Computed values

VMnFeMg (F-43m) by DFT-PBEsol (remark: doubtful) -> bulk modulus 145 GPa